Within r2SCAN meta-GGA, Nb₈Au [No. 139] is found to have an imaginary part of the dielectric constant due to interband transitions at 3 eV of 18 and an imaginary part of the dielectric constant due to interband transitions at 5 eV of 14.
Within r2SCAN meta-GGA, LaY₂Au₂Zn₂Si₄ [No. 71] is found to have an imaginary part of the dielectric constant due to interband transitions at 0.5 eV of 38, an imaginary part of the dielectric constant due to interband transitions at 0.75 eV of 31, an imaginary part of the dielectric constant due to interband transitions at 1 eV of 24, an imaginary part of the dielectric constant due to interband transitions at 1.25 eV of 19, an imaginary part of the dielectric constant due to interband transitions at 1.5 eV of 17 and an imaginary part of the dielectric constant due to interband transitions at 2 eV of 18.
Within r2SCAN meta-GGA, ScRh₂Sb [No. 139] is found to have an imaginary part of the dielectric constant due to interband transitions at 3 eV of 16 and an imaginary part of the dielectric constant due to interband transitions at 5 eV of 11.
Ba₂RhAs [No. 38] was studied in r2SCAN+rVV10, where its imaginary part of the dielectric constant due to interband transitions at 0.5 eV equals 8.4, its imaginary part of the dielectric constant due to interband transitions at 0.75 eV equals 5.7, its imaginary part of the dielectric constant due to interband transitions at 1 eV equals 4.8, its imaginary part of the dielectric constant due to interband transitions at 1.25 eV equals 8.7, its imaginary part of the dielectric constant due to interband transitions at 1.5 eV equals 17 and its imaginary part of the dielectric constant due to interband transitions at 2 eV equals 15.
Within r2SCAN meta-GGA, YScIrPd [No. 216] is found to have an imaginary part of the dielectric constant due to interband transitions at 3 eV of 7.9 and an imaginary part of the dielectric constant due to interband transitions at 5 eV of 12.
Ni5Zn2Si [I4/mmm] was studied in r2SCAN meta-GGA, where its imaginary part of the dielectric constant due to interband transitions at 0.5 eV equals 43, its imaginary part of the dielectric constant due to interband transitions at 0.75 eV equals 38, its imaginary part of the dielectric constant due to interband transitions at 1 eV equals 37, its imaginary part of the dielectric constant due to interband transitions at 1.25 eV equals 41, its imaginary part of the dielectric constant due to interband transitions at 1.5 eV equals 32 and its imaginary part of the dielectric constant due to interband transitions at 2 eV equals 16.
Zr₄AlC₂ [No. 63] was studied in r2SCAN meta-GGA, where its imaginary part of the dielectric constant due to interband transitions at 0.5 eV equals 35, its imaginary part of the dielectric constant due to interband transitions at 0.75 eV equals 31, its imaginary part of the dielectric constant due to interband transitions at 1 eV equals 21, its imaginary part of the dielectric constant due to interband transitions at 1.25 eV equals 18, its imaginary part of the dielectric constant due to interband transitions at 1.5 eV equals 16 and its imaginary part of the dielectric constant due to interband transitions at 2 eV equals 13.
Within r2SCAN meta-GGA, ErAu [No. 221] is found to have an imaginary part of the dielectric constant due to interband transitions at 0.5 eV of 41, an imaginary part of the dielectric constant due to interband transitions at 0.75 eV of 42, an imaginary part of the dielectric constant due to interband transitions at 1 eV of 41, an imaginary part of the dielectric constant due to interband transitions at 1.25 eV of 17, an imaginary part of the dielectric constant due to interband transitions at 1.5 eV of 7.7 and an imaginary part of the dielectric constant due to interband transitions at 2 eV of 4.9.
HfNbSb [No. 62] was studied in r2SCAN meta-GGA, where its imaginary part of the dielectric constant due to interband transitions at 0.5 eV equals 64, its imaginary part of the dielectric constant due to interband transitions at 0.75 eV equals 39, its imaginary part of the dielectric constant due to interband transitions at 1 eV equals 30, its imaginary part of the dielectric constant due to interband transitions at 1.25 eV equals 25, its imaginary part of the dielectric constant due to interband transitions at 1.5 eV equals 24 and its imaginary part of the dielectric constant due to interband transitions at 2 eV equals 22.
ScTe₄ [No. 124] was studied in r2SCAN+rVV10, where its imaginary part of the dielectric constant due to interband transitions at 0.5 eV equals 20, its imaginary part of the dielectric constant due to interband transitions at 0.75 eV equals 11, its imaginary part of the dielectric constant due to interband transitions at 1 eV equals 12, its imaginary part of the dielectric constant due to interband transitions at 1.25 eV equals 17, its imaginary part of the dielectric constant due to interband transitions at 1.5 eV equals 17 and its imaginary part of the dielectric constant due to interband transitions at 2 eV equals 16.
Y₃ZnAl₃Ge₂ [No. 189] was studied in r2SCAN meta-GGA, where its imaginary part of the dielectric constant due to interband transitions at 0.5 eV equals 26, its imaginary part of the dielectric constant due to interband transitions at 0.75 eV equals 18, its imaginary part of the dielectric constant due to interband transitions at 1 eV equals 27, its imaginary part of the dielectric constant due to interband transitions at 1.25 eV equals 26, its imaginary part of the dielectric constant due to interband transitions at 1.5 eV equals 32 and its imaginary part of the dielectric constant due to interband transitions at 2 eV equals 27.
Within r2SCAN meta-GGA, YSc₂Au₄In [No. 166] is found to have an imaginary part of the dielectric constant due to interband transitions at 0.5 eV of 54, an imaginary part of the dielectric constant due to interband transitions at 0.75 eV of 53, an imaginary part of the dielectric constant due to interband transitions at 1 eV of 53, an imaginary part of the dielectric constant due to interband transitions at 1.25 eV of 39, an imaginary part of the dielectric constant due to interband transitions at 1.5 eV of 27 and an imaginary part of the dielectric constant due to interband transitions at 2 eV of 17.
Within r2SCAN meta-GGA, ZrRhIrAl [No. 216] is found to have an imaginary part of the dielectric constant due to interband transitions at 3 eV of 12 and an imaginary part of the dielectric constant due to interband transitions at 5 eV of 15.
Within r2SCAN meta-GGA, La₄AuIn₃ [No. 123] is found to have an imaginary part of the dielectric constant due to interband transitions at 0.5 eV of 45, an imaginary part of the dielectric constant due to interband transitions at 0.75 eV of 43, an imaginary part of the dielectric constant due to interband transitions at 1 eV of 37, an imaginary part of the dielectric constant due to interband transitions at 1.25 eV of 30, an imaginary part of the dielectric constant due to interband transitions at 1.5 eV of 24 and an imaginary part of the dielectric constant due to interband transitions at 2 eV of 24.
Ba₃Cu₂Zn₄ [No. 187] was studied in r2SCAN meta-GGA, where its imaginary part of the dielectric constant due to interband transitions at 3 eV equals 4.4 and its imaginary part of the dielectric constant due to interband transitions at 5 eV equals 3.7.
Within r2SCAN meta-GGA, Zr₆Bi₂Sb [No. 189] is found to have an imaginary part of the dielectric constant due to interband transitions at 3 eV of 12 and an imaginary part of the dielectric constant due to interband transitions at 5 eV of 8.0.